With r2SCAN meta-GGA, we obtain for Mg at the Σ = 9 (114)[1-10] symmetric tilt grain boundary in bcc W (substituting for W, 2.35 solute atoms per nm²) a shortest Mg-W contact of 2.79 Å, a Bader-analysis charge state of the magnesium solute (negative = electrons gained) of 1.60 e and an additional expansion perpendicular to the boundary plane vs. the clean boundary of 0.04 Å.